Formula & Symmetry & Method & Result \\
\hline
monoclinic AsBi$_2$S$_2$ & C2/m, #12 & r2SCAN+D4 & net moment 0.00 μB/atom \\
tetragonal GeO$_4$Ru & P-42$_1$m, #113 & r2SCAN & energy of formation -1.50 eV/atom \\